DFT results

Task: estimate the G0W0@r2SCAN result for ThNI (P4/nmm).
Answer: calculated band gap by G0W0 4.29 eV

Experimentally, CdCl2 (phase not stated) has a band gap of 6.7 eV (35 K, approximate, onset of interband transition above exciton peak, reflectance).
Task: estimate the G0W0@r2SCAN result for CdCl2 (P-3m1, No. 164).
Answer: calculated band gap by G0W0 5.97 eV